Simulation summary

| formula | space group | method | K0 [GPa] | experimental value |
|---|---|---|---|---|
| nickel nitrate | Pa3̄ | r2SCAN+U | 55 | - |
| Zn3TeS2 | Cmc21 | r2SCAN+rVV10 | 69 | - |
| Be2Ge5N8 | Pnma | DFT (r2SCAN) | 169 | - |
| GaNa₃P₂ | Ibam | r2SCAN+rVV10 | 27 | - |
| C49 zirconium disilicide | - | DFT (r2SCAN) | 130 | - |
| In₂MgTe₂Se₂ | C2 | r2SCAN+rVV10 | 30 | - |
| Al₄Ga | P3̄m1 | DFT (r2SCAN) | 86 | - |
| potassium trifluorostannate(II) | Pnma | DFT (r2SCAN) | 20 | - |
| DyCuO3 | Pnma | r2SCAN+U+rVV10 | 197 | - |
| NiMgLi₃O₂F₃ | P2/m | DFT (r2SCAN) | 109 | - |
| Re₃CN | R3m | DFT (r2SCAN) | 408 | - |
| Ca6Ta7N14 | P63/m | DFT (r2SCAN) | 204 | - |
| NiRaO₃ | P6₃/mmc | DFT (r2SCAN) | 95 | - |
| Ge₃Te₂Cl₆ | P1̄ | r2SCAN+rVV10 | 9 | - |
| Zn2Ga10SiAs2Te13 | P1 | DFT (r2SCAN) | 23 | - |
| LiSiB₃ | R3̄m | DFT (r2SCAN) | 108 | - |
| CuNi3O4 | C2/m | r2SCAN+U+rVV10 | 203 | - |
| BeGeN₂ | P4₁2₁2 | DFT (r2SCAN) | 196 | - |
| Ti₅Pb₃Ba₃GeO₁₈ | Cm | DFT (r2SCAN) | 80 | - |
| VTl₃Se₄ | I4̄3m | DFT (r2SCAN) | 24 | - |
| titanite-type CaSi₂O₅ | - | DFT (r2SCAN) | 181 | bulk modulus 178.2 GPa (titanite A2/a, isothermal, A2/a phase stable above about 0.2 GPa, K' fixed at 4, high-pressure X-ray diffraction) |
| Pr2MgNiO6 | P31c | DFT (r2SCAN) | 105 | - |
| BiMg₃N | P6₃/mmc | r2SCAN+rVV10 | 77 | - |
| GaNi₃H | Pm3̄m | DFT (r2SCAN) | 206 | - |
| calcium pyroniobate | Pna2₁ | DFT (r2SCAN) | 129 | - |
| NbCuGaAl | Pmmm | DFT (r2SCAN) | 151 | - |
| PtCuCl₄ | Pbam | r2SCAN+rVV10 | 22 | - |
| LiGeTaO₅ | P2₁/c | r2SCAN+rVV10 | 103 | - |
| ScMo3C3 | Pm-3m | DFT (r2SCAN) | 284 | - |
| yttrium sulfide | R3̄c | r2SCAN+rVV10 | 78 | - |
| ZnSi₂CN₂ | I4̄m2 | DFT (r2SCAN) | 222 | - |
| CaMg₃C₄O₁₂ | R32 | DFT (r2SCAN) | 110 | - |